Computed values

## MoSi2 (I4/mmm), free-standing 2.96 nm thick (101) film, 30 atomic layers, both faces Si-terminated and cut 0.99 Å above the next Mo layer
r2SCAN meta-GGA results
remark: this method missed its lab check on elements' work functions
work function: 5.08 eV